DFT results

An In atom (bonded to 6 O; 3.78 Å from the defect) at an O vacancy holding one H (charge +1; as H on metal; the missing O was bonded to 3 In; nearest metals In at 2.0 Å, In at 2.2 Å, In at 2.3 Å, Ga at 3.2 Å and Zn at 3.6 Å) in low-density a-InGaZnO4 model with ρ = 4.75 g·cm⁻³ was studied in LAK on r2SCAN geometries (remark: such values missed their lab check, which had only other elements; a learned potential made the glass), where its quadrupole coupling constant C_Q of ¹¹⁵In equals -241 MHz.

Within r2SCAN with semicore states, an In atom (bonded to 5 O at 2.08 to 2.17 Å) in amorphous 10:1:1 indium-gallium-zinc oxide (defect-free, melt-quenched sample 4) (remark: such values missed their lab check, which had only other elements; a learned potential made the glass) is found to have a quadrupole coupling constant C_Q of ¹¹⁵In of 210 MHz.